We ran PBEsol on O segregated at the Σ5 (310)[001] symmetric tilt grain boundary in bcc W (one impurity atom per 0.79 nm²) (remark: the same calculation in r2SCAN missed its lab check) and found that its ΔE<sub>seg</sub> for the lowest-energy segregation site, bulk W interstitial reference (negative = attractive) is -2.66 eV.